Calculated properties

compound	space group	method	result
cubic Al1 Mn1 Ta6	Pm-3, cubic	r2SCAN	states at Fermi level with spin-orbit coupling 0.69 per eV per atom; cohesive energy with spin-orbit coupling 6.59 eV/atom
Mn2Pt9Cu	P4/mmm	r2SCAN	volume 14.8 Å³/atom